formula  symmetry  case  method  remark  result
α-cristobalite SiO₂(101) surface with 4.9 single silanol groups per nm²  -  O atom (in CH3O3Zn; bonded to 2 O) of the adsorbed product of the step O-ZnMe* + O3 → O-Zn(OOOMe)* (earlier: ZnMe2 binds at O-H and loses Me as CH4), adsorbed at an areal density of 0.61/nm²  HSE06 ΔSCF on r²SCAN+rVV10 geometries  its lab check passed, but had no case like this; the product may have lower forms; less sure, as electrons probably drifted into a level that the hole pulls down  core-level O 1s binding energy (from the vacuum level of the adsorbate-free surface, calibrated to one measured line) 540.58 eV; core-level O 1s binding-energy shift (relative to the substrate's own line) 2.63 eV
a-In–Ga–Zn–O with cation ratio In:Ga:Zn = 1:1:2  -  hydroxyl's O at interstitial H (charge +1)  LAK with a full core hole on r²SCAN geometries  such values missed their lab check; a learned potential made the glass; some sites include a lasting rearrangement of the glass  onset of the O K-edge absorption (where the cross-section reaches 0.25 Mb, with 1 eV broadening, calibrated to ZnO's measured peak, mean over 34 sites) 533.45 eV; onset of the O K-edge absorption (where the cross-section reaches 0.25 Mb, with 1 eV broadening, calibrated to ZnO's measured peak, lowest of 34 sites) 532.64 eV; onset of the O K-edge absorption (where the cross-section reaches 0.25 Mb, with 1 eV broadening, calibrated to ZnO's measured peak, highest of 34 sites) 534.36 eV; scatter (1σ) of the onset of the O K-edge absorption (over 34 sites) 0.46 eV; onset of the O K-edge absorption (where the cross-section reaches 0.25 Mb, with 1 eV broadening, calibrated to ZnO's measured peak, mean over the 4 sites where it's bonded to 1 Ga and 1 Zn) 533.79 eV; onset of the O K-edge absorption (where the cross-section reaches 0.25 Mb, with 1 eV broadening, calibrated to ZnO's measured peak, mean over the 7 sites where it's bonded to 2 In and 1 Zn) 533.22 eV
a-In–Ga–Zn–O with cation ratio In:Ga:Zn = 3:2:1  -  O atom (bonded to 1 In, 2 Ga and 1 Zn; 3.26 Å from the defect) at an O vacancy (charge +2; the missing O was bonded to 2 In, 1 Ga and 1 Zn; nearest metals In at 2.4 Å, In at 2.5 Å, Ga at 2.6 Å, Zn at 2.9 Å and Zn at 3.0 Å)  LAK on r²SCAN geometries  such values missed their lab check; a learned potential made the glass  quadrupole coupling C_Q of ¹⁷O 2.08 MHz
ZnSe  F-43m  Na on Zn's site at the perfect screw dislocation, Burgers vector 1/2⟨110⟩, line along ⟨110⟩, lowest core structure found, one defect per 16.0 Å of line  r²SCAN  this method missed its lab check in Si; the core shifts or is rebuilt, so it depends on the defects' spacing  binding energy to the dislocation (positive if they attract, charge -1) 0.90 eV
amorphous Ga-Zn-O with Ga:Zn = 1:5  -  O atom (bonded to 1 Ga and 3 Zn; to 1 Ga and 2 Zn without the defect; 2.94 Å from the defect) at an O vacancy holding two H (charge 0; as two H on metals; the missing O was bonded to 1 Ga and 3 Zn; nearest metals Ga at 1.8 Å, Zn at 2.0 Å, Zn at 2.7 Å, Zn at 2.8 Å and Zn at 3.1 Å)  r²SCAN  such values missed their lab check; a learned potential made the glass; the sign means little, as η is near 1  quadrupole coupling C_Q of ¹⁷O 2.31 MHz; field-gradient asymmetry η 0.97
O_3≡Ge• center near the Ge(001)/nitrided GeO₂ interface  -  5.1 Å into the amorphous GeO2 from interface 1, total charge 0, reaction: Ge• + H2O → Ge-OH + H  HISS  one path at one site in one model; the released atom ends up bonded, not free; an end point may not be fully relaxed; more than one step, with one saddle converged; the path dips below its end; not checked against measurements  reverse barrier 1.74 eV
AlOs  Pm3̄m, No. 221  Ti diffusing by the vacancy mechanism, on the Al sublattice, in a pair with one Al vacancy  RPBE on r²SCAN geometries  not checked against measurements; in the lowest pair an atom of Os has filled the Al vacancy and left its own site empty  solute-vacancy binding energy (positive if they attract) -0.03 eV
TiN(001)/a-ZrO₂/TiN(001) stack with 5.2 extra O atoms per nm²  -  O atom (bonded to 3 Zr at 2.14 to 2.18 Å; 2.4 Å from the defect's centre; 3.9 Å into the amorphous ZrO2 from the electrode's outer plane) at an O vacancy (1.9 Å into the amorphous ZrO2 from the electrode's outer plane) in a stack  r²SCAN ΔSCF  atoms' shifts narrowly missed their lab check; one small model of the interface; a lower structure may be missing; the oxide's binding energies are probably too high  core-level O 1s binding energy (from the Fermi level, calibrated to one measured line) 530.04 eV
amorphous Ga-Zn-O with Ga:Zn = 2:1  -  O atom (bonded to 2 Ga and 1 Zn; 3.12 Å from the defect) at an O vacancy with one H 2.8 Å away (charge -1; as H on metal; the missing O was bonded to 2 Ga and 1 Zn; the metals nearest to the vacant site are Ga at 1.5 Å, Ga at 1.5 Å, Zn at 2.6 Å, Ga at 3.5 Å and Zn at 3.5 Å)  r²SCAN  not checked against measurements; a learned potential made the glass; metals trap two of the electrons; without the cell's charged background, about 0.2 eV higher per unit of positive charge; with the core hole its sign may differ  initial-state O 1s binding-energy shift (relative to its element's mean in the defect-free film) 0.27 eV; initial-state O 1s binding-energy shift (relative to the same atom without the defect) 0.16 eV
Ba-doped polar orthorhombic Hf₀.₅Zr₀.₅O₂ (Pca2₁) with Ba on 3.12% of cation sites and charge-compensating vacancies on 1.56% of O sites  -  Zr₁₆Hf₁₅BaO₆₃ SQS supercell, one configuration, matched to the polar phase's (111) plane at -2% biaxial strain, own lowest-energy orientation  r²SCAN+rVV10  -  volume per cation site 33.01 Å³; mean in-plane stress (positive if tensile) -8.3 GPa
monoclinic HfO2(010) between Mo(110) electrodes with 5.6 more O per nm²  -  Hf atom (bonded to 6 O at 2.04 to 2.23 Å; 2.1 Å from the defect's centre; 3.2 Å into the monoclinic HfO2(010) from the electrode's outer plane) at an O vacancy (4.4 Å into the monoclinic HfO2(010) from the electrode's outer plane) in a stack  LAK ΔSCF on r²SCAN geometries  atoms' shifts narrowly missed their lab check; one small model of the interface; the shift's zero is unsure by a few tenths of an eV; the frozen core made Hf's shifts 21% too large in test molecules  core-level Hf 4f binding-energy shift (relative to the mean line 3 to 5.5 Å from the metal in the monoclinic HfO2(010) without the defect) -1.01 eV
a C dangling bond (backed by three Si, a C adatom over a second-layer C) near the interface of SiO2 on the polar faces of 4H-SiC  -  0.5 Å into the amorphous SiO2 from interface 1, the Si face, (0001), of 4H-SiC against SiO2, total charge 0, reaction: C• + HF → C-F + H  HSE  one path at one site in one model; a route with other bond changes is lower; the released atom ends up bonded, not free; an end point may not be fully relaxed; more than one step, with one saddle converged; the path dips below its start; not checked against measurements  forward barrier 1.58 eV
adsorbate-free ZrN(100)  -  etch step *NH2 + *NH → *N + NH3(g) (NH3 forming from NH2 and a neighbouring NH; once the site has reacted with 3 HF), 1.36 nm² surface cell  r²SCAN+rVV10  its electronic state is in doubt; the saddle covers only a later part of the step  Bader charge of the reacting H atom at the transition state 0.45 e
zinc blende indium(III) phosphide  F4̄3m, No. 216  Re-on-In substitution, ground-state configuration in each charge state  DD-r²SCAN  -  isotropic principal value of the elastic dipole (positive if it expands the crystal) (charge +2, Fermi level at the valence band top) -2.9 eV
amorphous-phase Hf₂Si₂O₅N₂  -  reaction Hf-O + HCl → Hf-Cl + H-O of one molecule with one Hf-O bond, product of attack on Hf bonded to 4 O and 2 N at one representative 1.97 Å bond, displacing O bonded to 2 Hf at 132° to that bond  r²SCAN+rVV10  a learned potential made the glass; other bonds change too; the molecule falls apart with no barrier; the attacked bond doesn't fully break  Bader charge of the attacked Hf 2.57 e; Bader charge of the leaving O -1.32 e; Bader charge of the molecule's Cl -0.67 e; Bader charge of the transferred H 0.65 e
rhombohedral InGaZnO₄ (R3m) with Ce substituting for 11.1% of the Zn (1.4×10²¹ dopants per cm³)  -  crystal with separate Ga and Zn layers, neutral dopants in a periodic supercell, undoped r2SCAN lattice parameters, without SOC  TASK on r²SCAN geometries  not checked against measurements  Fermi level above the conduction band edge (undoped host with as many electrons in rigid bands) 1.249 eV; density of states at the Fermi level (undoped host with as many electrons in rigid bands) 2.1e+21 per eV per cm³
the reaction NH3* + F* → NH2* + HF* on Al-terminated D023-ZrAl3(110)  -  -  optB88-vdW//rev-vdW-DF2  not checked against measurements  reaction energy (each species adsorbed separately) 1.05 eV
Si–O bond cleavage in the silicon oxynitride cluster model Si(NH₂)(OH)₂-OSiH₃ by H₃PO₄ together with H₃O⁺ in aqueous solution  -  3 extra explicit H2O, [preassociated etchant] = 1 M, associative mechanism  LC-ωPBE-D3(BJ)/SMD//B3LYP-D4  this method missed its lab check; the change with temperature is unreliable; B3LYP-D4 and ωB97M-V disagree, so the saddle may be misplaced  log10 of the Eyring rate per bond in s⁻¹ (80 °C, 1 mol/L of preassociated etchant) 6.2; log10 of the Eyring rate per bond in s⁻¹ (160 °C, 1 mol/L of preassociated etchant) 5.4
the reaction CHCC* → CCC* + H* on Si-terminated Mo5Si3(110)  -  -  optB88-vdW//rev-vdW-DF2  the same calculation in rev-vdW-DF2 missed its lab check  activation barrier from the adsorbed reactant 1.12 eV
As dangling bond (backed by two Ga and one As) with O in place of the As near the interface of Al2O3 on As-terminated GaAs(001)  -  depth 1.2 Å in GaAs from interface 2, between its lower As-terminated (001) face and Al₂O₃  HSE  one site in one model; shallow levels aren't counted; the defect moves or rebonds away from this site; a nearby site is lower; a lower state of another sort isn't counted; includes a wider rearrangement of the stack  stable charge with the Fermi level at the VBM of GaAs 1 e; stable charge with the Fermi level at the CBM of GaAs -2 e
originally adsorbate-free Si(111) in the (2×2) adatom/rest-atom reconstruction, with 2.6 F nm⁻² added by adsorption  -  1.53 nm² surface cell  r²SCAN+rVV10  a rebuilt layer, which a real surface needn't reach; from a provisional projection  mean ICOHP of the intact back bonds to Si before the modification (surface Si bonded to 1 F of the added atoms) -5.09 eV; mean ICOHP of the intact back bonds to Si after the modification (surface Si bonded to 1 F of the added atoms) -5.48 eV
rutile TiO₂/HfO₂ (101) superlattice  -  fully relaxed P21/c cell, repeat of 3 + 1 cation layers  r²SCAN+rVV10  not checked against measurements; the rutile cell can't hold a distortion that may lower it  mean bond length of Ti 1.959 Å; shortest bond of Ti 1.903 Å; effective coordination number of Ti 5.9; largest displacement of Ti from its ideal site 0.11 Å; mean bond length of Hf 2.065 Å; shortest bond of Hf 2.045 Å
a free-standing (101) film of 6 cation layers cut from anatase (I41/amd) TiO2  -  2×1 cell, bare, doped with 1 N for O and 1 F for O per 39 Å² cell, dopants in the second cation layer  r²SCAN+rVV10  not checked against measurements  shortest distance from N to F 2.57 Å; mean change in the bond vectors far from the dopants 0.02 Å
reaction of Al(CH₃O)₂(CH₃) with CH₃OH to form Al(CH₃O)₃ and CH₄ in the gas phase  -  -  ωB97X-D3(BJ)  -  Al-O distance (new bond in the first product) 1.68 Å; Al-O Mayer bond order (new bond in the first product) 1.18; Hirshfeld charge on the Al in the first product 0.71 e; H-C distance (new bond in the second product) 1.10 Å; H-C Mayer bond order (new bond in the second product) 1.00
P-4m2 InAlP₂ with 3.4×10²⁰ Ge atoms/cm³ occupying 3.12% of the Al positions  -  ordered alloy supercell, periodic charge-neutral doping, pristine r2SCAN lattice constants, SOC not included  r²SCAN  not checked against measurements  calculated mean energy of the minority-spin Ge s level in the gap (above the valence band edge) 1.87 eV; calculated bottom of the minority-spin Ge s level in the gap (above the valence band edge) 1.62 eV; calculated top of the minority-spin Ge s level in the gap (above the valence band edge) 1.95 eV; filling of the minority-spin Ge s level in the gap 4 %; share on Ge of the minority-spin Ge s level in the gap 27 %
gas-phase oxidative addition of GeH₄ to Ru(CO)₄ to form RuH(GeH₃)(CO)₄  -  -  ωB97X-D3(BJ)  -  Hirshfeld charge on the Ru in the product 0.17 e
freestanding ZrO₂ membrane with (111) faces and 3 cation layers, derived from the polar oIII polymorph (Pca2_1)  -  polar axis: c, cell area: 46 Å², adsorbed H₂O: 4 per face, H⁺ moved from positive to negative face: 1  r²SCAN+rVV10  not checked against measurements  surface stress along the cell's 7.17 Å edge (positive if tensile) 1.04 N/m; surface stress perpendicular to the cell's 7.17 Å edge (positive if tensile) 0.70 N/m; magnitude of the shear surface stress along the cell's 7.17 Å edge 0.03 N/m
the gas-phase dissociative electron attachment e⁻ + InCl2(NEtMe) → InCl(NEtMe) + Cl⁻  -  -  CCSD(T)//ωB97X-D3(BJ)  not checked against measurements  thermochemical threshold energy at 0 K 0.23 eV
Ga vacancy near the interface of SiO₂ on polar Al₀.₂₅Ga₀.₇₅N  -  1.2 Å into the Al₀.₂₅Ga₀.₇₅N from interface 2 (N-face (0001̄) Al₀.₂₅Ga₀.₇₅N against SiO₂), site bonded to 4 N  HSE  one site in one model; the defect moves or rebonds away from this site  net spin moment (charge state +3) 0.00 μB; shortest distance across the vacancy, N-N (charge state +3) 1.10 Å
cubic gallium(III) arsenide  -  pair made of a N-on-As substitution and a Be-on-Ga substitution, charge -1, C3v symmetry, atom: the defect's Be, with 1 N and 3 As as neighbours  r²SCAN  -  on-site force constant (stiffest axis, with all other atoms held) 6.29 eV/Å²; on-site force constant (middle axis, with all other atoms held) 4.66 eV/Å²; on-site force constant (softest axis, with all other atoms held) 4.66 eV/Å²
cation-terminated In₀.₅Ga₀.₅As(001)/Al₂O₃ heterostructure  -  Al atom (bonded to 3 O at 1.70 to 1.80 Å and 1 In at 2.79 Å; 1.9 Å from the defect's centre; 2.6 Å into the amorphous Al2O3 from the interface) at an O vacancy (charge 0; 0.8 Å into the amorphous Al2O3 from the interface) in a stack  PBEsol ΔSCF on HSE06 geometries  atoms' shifts narrowly missed their lab check; one small model of the interface; the alloy is an ordered stand-in; atoms move off their sites; the frozen core made Al's shifts 12% off in test molecules  core-level Al 2p binding-energy shift (relative to the same atom without the defect) -0.54 eV; initial-state part of the Al 2p shift (relative to the same atom without the defect) 0.21 eV; final-state (screening) part of the Al 2p shift (relative to the same atom without the defect) -0.75 eV
zinc blende gallium(III) phosphide  F4̄3m, No. 216  vacant P site, spin-polarized, total moment 0 μB at charge state +3 and 1 μB at charge state +2  HISS  one charge is never the lowest (negative U); such values missed their lab check  vertical emission energy if radiative (electron capture at charge +3) 1.71 eV; vertical photoionization energy (electron release from charge +2) 2.52 eV; vertical photoionization energy (hole release from charge +3) 0.83 eV